Computed values

- Al3Sc (Pm-3m), suspended (110)-oriented film, 0.72 nm in thickness,, 5 atomic layers, Al-terminated on both sides, T = 300 K, transport along [001]: PBEsol on rescaled r²SCAN geometries (remark: not checked against measurements) Sharvin conductance per width G_Sh/W at a Fermi-level offset of -0.2 eV 6.37 G₀/nm, Sharvin conductance per width G_Sh/W at a Fermi-level offset of -0.1 eV 7.46 G₀/nm, Sharvin conductance per width G_Sh/W at a Fermi-level offset of +0.1 eV 7.99 G₀/nm, Sharvin conductance per width G_Sh/W at a Fermi-level offset of +0.2 eV 7.96 G₀/nm
- alpha-Al2O3 (R-3c), Cl substitutional on O complexed with a native O interstitial (Cl(O)–O(i)), charge +1, C1 symmetry, local vibrational mode: the only one, mainly a stretch of O-O: r²SCAN (remark: its lab check passed, but had no case like this; the structure may be metastable in r2SCAN) harmonic ¹⁶O → ¹⁸O isotope shift for the defect O atom -30.9 cm^-1, harmonic mode shift Δν upon ¹⁸O labeling of one ¹⁶O site 1.42 Å away from the defect O -28.8 cm^-1
- aqueous species CeF2(H2O)6⁺, dodecahedral, doublet: B3LYP-D4/C-PCM with no outer waters largest harmonic wavenumber 3844 cm^-1
- gas-phase reaction BH2I → BH + HI: ωB97M-V//PBE0-D3(BJ) (remark: not checked against measurements) 298 K reaction enthalpy 410.7 kJ mol⁻¹, reaction Gibbs energy, Δ_rG, at T = 298 K and p = 1 bar 374 kJ mol⁻¹, reaction Gibbs energy, Δ_rG, at T = 500 K and p = 1 bar 348 kJ mol⁻¹, reaction Gibbs energy, Δ_rG, at T = 700 K and p = 1 bar 322 kJ mol⁻¹
- Ir(CH2CHCH2)* + O* → Ir(CH2CHCH)* + OH* on Ir(211): optB88-vdW//rev-vdW-DF2 (remark: this method puts whole depositions too far uphill) reaction energy E_rxn, non-interacting separate adsorbates 0.00 eV
- amorphous 2:1:1 indium-gallium-zinc oxide, O atom (neighbours Ga at 1.88 Å (which has 5 O), In at 2.07 Å (6 O), In at 2.20 Å (6 O)), undefected host, quenched structure no. 1, broadening width 1 eV, energies corrected to reproduce the experimental peak in ZnO: LAK with a full core hole on r²SCAN geometries (remark: such values missed their lab check; a learned potential made the glass) photon energy at which the O K-edge absorption cross section first reaches 0.25 Mb 531.41 eV, O K-edge XAS intensity-weighted average energy (IWAE, 528–548 eV) 538.47 eV, oxygen K-edge absorption peak energy (1st of 4 peaks) 533.6 eV, E_peak (O K-edge XAS, 2nd of 4 peaks) 536.1 eV, energy position of peak 3 of 4 in the O K-edge absorption spectrum 541.3 eV, O K-edge XAS peak position (4th of 4 peaks) 542.9 eV
- clean W(110), reaction BuSH → C4H9* + S* + H* (in which further bonds part too; BuSH = butanethiol), 1.13 nm² supercell: rev-vdW-DF2//r²SCAN+rVV10 (remark: r2SCAN+rVV10 missed its lab check on barriers; a lower path may exist) E_a from the adsorbed state 0.83 eV, ΔE‡ relative to the separated reactants -1.04 eV
- P63mc ZnO containing 1.2×10²¹ cm⁻³ of Se_O substitutional defects (2.78% of O sites), periodically doped with neutral impurities, r2SCAN cell parameters from before doping, excluding SOC: TASK on r²SCAN geometries (remark: the same calculation in HSE06 missed its lab check) calculated Δ(E_C − E_V) on doping for the host-like band edges -0.134 eV
- amorphous 1:1:4 indium-gallium-zinc oxide, O atom (bonded to 4 Zn; 3.03 Å from the defect) at an O vacancy holding one H (charge -1; as H on metal; the missing O was bonded to 1 Ga and 2 Zn; nearest metals Ga at 1.9 Å, Zn at 2.0 Å, Zn at 2.5 Å, Zn at 3.5 Å and Zn at 3.6 Å): r²SCAN (remark: such values missed their lab check; a learned potential made the glass; metals trap two of the electrons, and in HSE06 such forms are almost never as stable as charge +1; includes a lasting rearrangement of the glass) ¹⁷O quadrupolar coupling constant C_Q 1.20 MHz, electric-field-gradient (EFG) asymmetry η 0.52
- single Mo adatom on the Cu_0.75Si_0.25 top layer of Cu(111): transition-state theory on RPBE with r²SCAN+rVV10's prefactor (remark: not checked against measurements; functionals disagree on its spin; the added element's arrangement is assumed) surface-diffusion hop rate per path, lowest-barrier direction, 25 °C 540 s⁻¹, surface-diffusion hop rate per path, lowest-barrier direction, 100 °C 46000 s⁻¹, surface-diffusion hop rate per path, lowest-barrier direction, 250 °C 7.3e+06 s⁻¹, surface-diffusion hop rate per path, lowest-barrier direction, 400 °C 1.2e+08 s⁻¹
- amorphous 1:3:2 indium-gallium-zinc oxide, In atom (bonded to 4 O at 2.01 to 2.08 Å), non-defective cell, melt-quench realization 7: HSE06 on r²SCAN geometries (remark: such values missed their lab check, which had only other elements; a learned potential made the glass) ¹¹⁵In C_Q -219 MHz
- gas-phase reaction SeH(NMe2) → Se + HNMe2: ωB97M(2)//PBE0-D3(BJ) (remark: not checked against measurements; the products need a change of spin) one-step enthalpy of the transition state relative to the reactants at 298 K 139.0 kJ mol⁻¹
- restructured clean β-Si3N4(0001) after N-to-Cl exchange of 2.0 N nm⁻² at 3 Cl per N removed, reaction N(surface) + 3 HCl(g) → 3 Cl(surface) + NH3(g), 1.50 nm² surface cell: rev-vdW-DF2//r²SCAN+rVV10 (remark: not checked against measurements; a rebuilt layer, which a real surface needn't reach; its edge-sharing tetrahedra may be unusually reactive) mean ΔE_rxn from zero up to this coverage -6.97 eV, interval-averaged reaction energy (coverage from 1.3/nm² to the current coverage) -7.38 eV
- an adlayer of CH3C on Pt(111), 1.29 nm² cell: rev-vdW-DF2 adlayer formation energy per adsorbate at 0.8/nm², with gaseous CH4 and H2 as reference states 0.78 eV, adlayer formation energy per adsorbate at 3.1/nm², with gaseous CH4 and H2 as reference states 0.92 eV, adlayer formation energy per adsorbate at 4.7/nm², with gaseous CH4 and H2 as reference states 1.05 eV, adlayer formation energy per adsorbate at 6.2/nm², with gaseous CH4 and H2 as reference states 1.24 eV, adlayer formation energy per adsorbate at 7.8/nm², with gaseous CH4 and H2 as reference states 1.46 eV, adlayer formation energy per adsorbate at 8.6/nm², with gaseous CH4 and H2 as reference states 1.60 eV
- gaseous GaS, name: gallium monosulfide: ωB97M-V//ωB97X-D3(BJ) change in cation energy upon geometry optimization from the neutral structure -0.44 eV, change in anion energy upon geometry optimization from the neutral structure -0.03 eV
- otherwise bare Si0.25Ge0.75(001)-2×1 surface, biaxially strained by −3.0% to match the in-plane lattice of Si, reaction H* + H* → H2(g) (recombinative desorption) at neighbouring atoms of two dimers in one row (Si-H and Si-H), 2.36 nm² surface cell: r²SCAN+rVV10 (remark: one random arrangement of the alloy) d(H–H) at the TS (bond formed) 0.90 angstrom, R(Si-H) in the transition-state geometry, shorter of the two bonds broken 1.91 angstrom, R(Si-H) in the transition-state geometry, longer of the two bonds broken 2.00 angstrom, lower bound on the imaginary frequency of the transition state 295 cm^-1